Calculated properties

DFT (r2SCAN) run on As1 Ge1 Ta5 W17 (I4mm) finished: net magnetic moment = 0.00 μB/atom
an optimally tuned hybrid (PBE-based, with a spin-orbit correction) run on Cu2 Hg1 O4 (I4_1/a) finished: calculated excess of the least direct gap over the band gap, by the optimally tuned hybrid = 0.03 eV
DFT (r2SCAN) run on O1 Ra3 Sn1 (P6_3/mmc), (10-10) facet (remark: may be polar) finished: surface energy = 0.47 J/m2
r²SCAN+D4 run on Ge1 S1 Se1 (P-1) finished: volume = 26.4 Å³/atom
hybrid DFT (HSE06) run on Ag1 F6 H4 Mg2 N1 (I-42m) finished: calculated least direct gap = 5.84 eV, calculated band gap with spin-orbit coupling = 5.01 eV, density = 3.71 g/cm³, energy above competing phases = 63 meV/atom
DFT (r2SCAN) run on Al17 Ca48 Hf1 (P-1), (001) facet finished: surface energy = 0.61 J/m2
DFT (r2SCAN) run on B2 Mg1 Os1 (Pnma), (111) facet finished: surface energy = 2.03 J/m2
DFT (r2SCAN) run on Ge11 H1 Mo12 Si13 (Pm), no spin finished: formation energy = -0.29 eV/atom
r²SCAN+rVV10 run on Hf4 K1 N5 (R-3m) finished: formation energy = -1.79 eV/atom
r²SCAN+rVV10 run on Mg3Si2Te6 (P-31c) finished: binding energy of a hydrogen-like donor = 24.1 meV, orbital radius of a hydrogen-like donor = 23.8 Å, static permittivity that screens a point charge = 12.5
DFT (r2SCAN) run on Sc2B3C (Fmmm) finished: formation energy = -0.82 eV/atom
r²SCAN with the RPA's correction run on FeNiAl2 (Fm-3m), neutral Fe vacancy finished: energy of a vacancy of Fe with the RPA's correction = -0.24 eV
r²SCAN+rVV10, with faces that a learned potential relaxed and DFT didn't run on Ca3 O6 Pd1 Sn1 (C2/c) finished: formation energy of a 5 nm particle, from slabs that a learned potential relaxed and DFT didn't = -2.281 eV per atom
DFT (r2SCAN) run on Ca1 Lu1 Tl2 (P4/mmm) finished: formation energy = -0.41 eV/atom
DFT (r2SCAN) run on Ba3 Ge1 La2 S4 (Cm), (010) facet finished: surface energy = 0.43 J/m2
DFT (r2SCAN) run on Bi1 Li8 O12 Pb2 Tl1 (P2) finished: volume = 10.7 Å³/atom
hybrid DFT (HSE06) run on Nb1 Ni1 Te2 (Pmna) finished: calculated band gap = 0.00 eV
DFT (r2SCAN) run on NbO2 (niobium dioxide) (I4_1/a) finished: shear modulus = 89 GPa, Young's modulus = 236 GPa; vs measured: NbO2 (tetragonal, I41/a): shear modulus = 97.7 GPa (298 K, Hill average from single-crystal constants, ultrasonic pulse)
DFT (r2SCAN) run on Ga2 Hf2 Ru5 (Cmcm), (191) facet finished: surface energy = 2.17 J/m2
DFT (r2SCAN) run on CsLiMg6(BF4)14 (P-3) finished: formation energy = -3.27 eV/atom
DFT (r2SCAN) run on Cl2 La2 O7 Ti1 W1 (P4_2/m) finished: calculated band gap = 2.69 eV
hybrid DFT (HSE06) run on Bi1 Mg8 O40 Rh1 Sn14 (P1) finished: net magnetic moment = 0.00 μB/atom
the study of adsorption in BEEF-vdW (on RPBE's structures) run on N1 P1 Ti2 (P6_3/mmc), (10-10) facet, slab: large finished: spread of the adsorption energy of H over BEEF-vdW's ensemble = 0.08 eV
RPBE run on Cu6Sn5 (C2/c), (11-1) surface finished: surface energy = 0.63 J/m2